Q: What does r²SCAN give for the Zr2CuGe4 (061) surface (space group Cmcm, no. 63)?
A: The workfunction is 4.5 eV.

Q: What does AFQMC on cohesion (with the RPA's size correction) give for KAgSe (space group P4/nmm, no. 129)?
A: The AFQMC cohesive energy is 2.88 eV/atom and the fraction of the cohesive energy due to electron correlation is 45 %.

Task: estimate the r²SCAN result for CoGa2 (space group P4/mmm, no. 123).
Answer: energy released in the reaction with solid sulfur 1.32 eV per S atom and first-step sulfur uptake by weight of starting material 16.2 %

Q: What does r²SCAN give for Al2TiN3 (space group P-3m1)?
A: The modulus of rigidity is 220 GPa and the Young's modulus is 524 GPa.

Q: What does AFQMC on cohesion (against r2SCAN) give for ordered In1.5Al0.5F3 (space group Immm, no. 71)?
A: The AFQMC correction to E_coh is 0.04 eV/atom.

Task: estimate the the RPA on formation and cohesion (on r2SCAN's orbitals) result for ordered Zr0.5Ti1.5As (space group I4mm, no. 107) (remark: from hcp Zr, hcp Ti and grey As).
Answer: E_f (RPA) -0.94 eV/atom

Q: What does r2SCAN+rVV10 give for RbK(OH)2 (space group P21)?
A: The density is 3.07 g/cm³, the signed distance to the hull of all other phases (positive above) is 4 meV/atom and the atomization energy per atom is 3.48 eV/atom.

Task: estimate the r²SCAN result for Mg3Si9B36C (space group R3m, no. 160).
Answer: enthalpy of formation -0.1 eV/atom

Task: estimate the r²SCAN result for Ba2Pb (space group Pnma, no. 62).
Answer: bulk modulus B 20 GPa

Q: What does r²SCAN give for the Sc2Al (11-24) surface (space group P6_3/mmc, no. 194)?
A: The surface energy is 1.4 J/m^2.

Task: estimate the r²SCAN result for the MgAgAs-type TiPtGe (100) surface.
Answer: surface energy 2.2 J/m^2

Q: What does r²SCAN give for K2NaAlAs2 (space group Ibam, no. 72)?
A: The calculated band gap is 1.6 eV.